Simulation summary

| Compound | Space group | Case | Method | Result |
|---|---|---|---|---|
| PtPdNi3 | No. 12 | Au_Pd center, sublattice concentration 1/6 | r2SCAN meta-GGA | a 8.472 Å; lattice parameter b 2.659 Å; unit-cell edge length c 11.44 Å; ⟨d⟩ from the doped site to its 12 NNs 2.714 Å; volume change per atom 0.693 % |
| LaCo3CuC | No. 191 | Ge_C center, sublattice concentration 1/6 | r2SCAN meta-GGA | a 5.180 Å; unit-cell edge length c 6.736 Å; ⟨d⟩ from the doped site to its 6 NNs 2.214 Å; volume change per atom 4.124 % |
| Pb3SSeTe | No. 44 | In_Pb center (site 3 of 3), x_In = 16.7% | r2SCAN meta-GGA | a 4.360 Å; lattice parameter b 6.280 Å; unit-cell edge length c 13.03 Å; ⟨d⟩ from the doped site to its 6 NNs 3.055 Å; volume change per atom -1.945 % |
| B2 NiMn | - | Sn_Mn center, sublattice concentration 1/16 | r2SCAN meta-GGA | a 2.934 Å; ⟨d⟩ from the doped site to its 8 NNs 2.597 Å; volume change per atom 1.569 % |
| rhombohedral Bi | No. 166 | As_Bi center, sublattice concentration 1/32 | r2SCAN meta-GGA | a 4.512 Å; unit-cell edge length c 12.38 Å; ⟨d⟩ from the doped site to its 6 NNs 3.242 Å; volume change per atom -1.070 % |
| orthorhombic CdP2 | - | Tl_Cd center, sublattice concentration 1/8 | r2SCAN meta-GGA | a 10.04 Å; lattice parameter b 5.475 Å; unit-cell edge length c 5.211 Å; ⟨d⟩ from the doped site to its 4 NNs 2.751 Å; volume change per atom 2.038 % |
| Ni3AuInBi | No. 156 | - | r2SCAN meta-GGA | a 4.444 Å; unit-cell edge length c 5.462 Å |
| Sc4C3 | No. 220 | Se_C center, sublattice concentration 1/12 | r2SCAN meta-GGA | a 7.307 Å; ⟨d⟩ from the doped site to its 4 NNs 2.545 Å; volume change per atom 4.284 % |
| HgO | No. 15 | - | r²SCAN+D3(BJ) | a 6.377 Å; lattice parameter b 3.524 Å; unit-cell edge length c 6.606 Å |
| Zr2N2O | No. 139 | - | HSE06 hybrid DFT | a 3.998 Å; unit-cell edge length c 11.02 Å; crystal density 4.271 g/cm³; mean distance to the closest neighbouring atom 2.034 Å; minimum distance between any two atoms 1.955 Å |
| LaNi4Zn8 | No. 12 | Cu_Zn center (10-fold site), sublattice concentration 1/16 | r2SCAN meta-GGA | a 9.929 Å; lattice parameter b 8.578 Å; unit-cell edge length c 4.991 Å; ⟨d⟩ from the doped site to its 10 NNs 2.608 Å; volume change per atom -0.660 % |
| MgSnGe2O6 | No. 146 | - | r²SCAN+rVV10 | a 5.019 Å; unit-cell edge length c 18.66 Å; crystal density 4.703 g/cm³; mean distance to the closest neighbouring atom 1.930 Å; average interlayer distance d 6.219 Å |